First-principles data

* Cs3MoF6 (P-31c): DFT-PBE V/N 26.4 Å3/atom
* Ca$_{2}$Pd$_{9}$B$_{5}$ (P3m1, #156): DFT-PBE net magnetization 0.00 Bohr magnetons per atom
* Rb$_{2}$CrI$_{4}$ (Cmce, #64), double counting: following, kelvin: 600: PBEsol+DMFT at 600 K, paramagnetic largest screened local moment along one axis from paramagnetic DMFT 4.1 μB, largest instantaneous local magnetic moment along one axis from DMFT 4.15 μB
* TaW$_{3}$Si$_{8}$ (P4/mmm, #123): DFT-r2SCAN formation energy -0.32 eV atom⁻¹
* ErIrSb (F-43m, #216): r²SCAN+rVV10 (remark: 4f moments left out) net magnetization 0.00 Bohr magnetons per atom
* Cd$_{3}$Tl$_{2}$Sb$_{3}$ (C2/m, #12): r²SCAN+rVV10 V/N 29.2 Å3/atom
* AlV$_{2}$S$_{4}$ (I4$_{1}$md, #109): DFT-r2SCAN density 3.37 g/cm^3, cohesive energy of the solid 4.82 eV atom⁻¹
* Zr$_{2}$RuI$_{2}$ (R-3m, #166): r²SCAN+rVV10 calculated E$_{g}$ 0.00 eV
* Ni$_{2}$Mn$_{2}$O$_{5}$(OH)$_{3}$ (P1, #1): r²SCAN+rVV10 largest atomic magnetic moment 2.47 μB, magnetization 0.30 T, absolute value of the spin polarization at E$_{F}$ 100 %, min(E$_{non}$-FM) − E$_{FM}$ -16 meV per magnetic atom
* KCuIO$_{5}$ (C2/c, #15): DFT-r2SCAN density 4.31 g/cm^3, energy relative to competing phases 66 meV/atom, cohesive energy of the solid 3.28 eV atom⁻¹
* Li2Y3Mn2Te8 (P-3m1): DFT-PBE net magnetization 0.60 Bohr magnetons per atom
* CrB$_{2}$ (P6$_{3}$/mmc, #194): DFT-PBE density 5.01 g/cm^3, energy relative to competing phases 145 meV/atom, cohesive energy of the solid 5.82 eV atom⁻¹, electronic DOS g(E$_{F}$) 0.17 per eV per atom [experiment: CrB2 (P6/mmm): density 5.2 g/cm³]
* HfGa (Cmcm, #63): DFT-r2SCAN density 11.16 g/cm^3, cohesive energy of the solid 5.20 eV atom⁻¹, electronic DOS g(E$_{F}$) 0.45 per eV per atom
* PoTe$_{2}$ (P-3m1, #164): vdW-DF-cx calculated band gap of the free-standing monolayer 1.00 eV
* ordered LiBr$_{0.25}$Cl$_{0.75}$ (R-3, #148): DFT-PBE density 2.13 g/cm^3, energy relative to competing phases 66 meV/atom, cohesive energy of the solid 3.25 eV atom⁻¹
* Tl2SiAs2 (Ibam): r²SCAN+rVV10 formation energy -0.01 eV atom⁻¹
* Cr$_{2}$SiO$_{7}$ (P1, #1): r²SCAN+U density 3.38 g/cm^3
* CaEuAlO$_{4}$ (I4mm, #107): DFT-PBEsol f-electron excitation energy to the unoccupied bands in the Hubbard-I approximation 8.5 eV
* MgS$_{3}$ (P-42$_{1}$m, #113): DFT-r2SCAN formation energy -0.63 eV atom⁻¹
* Li$_{3}$CaCuN$_{2}$ (Imma, #74): DFT-HSE06 formation energy -0.45 eV atom⁻¹
* Li5CuO3 (Imm2): r²SCANh calculated E$_{g}$ 2.95 eV
* Sr3Fe4O12 (R3m): DFT-r2SCAN largest atomic magnetic moment 3.62 μB, magnetization 0.00 T, min(E$_{non}$-FM) − E$_{FM}$ -39 meV per magnetic atom
* Li$_{3}$Cr$_{2}$VO$_{6}$ (C2/m, #12): r²SCAN+U density 4.27 g/cm^3, energy relative to competing phases 1 meV/atom
* AgMnF3 (Pm-3m), start: HSE06: DFT (HSE06) HSE06 starting-point band gap for G0W0 1.38 eV